First-principles data

BaSn3S4 (Pm) by the Wannier-Mott model (on r2SCAN's masses and permittivity) (remark: by the Wannier-Mott model) → lowest singlet exciton binding energy based on G0W0 quasiparticle energies 0.0282 eV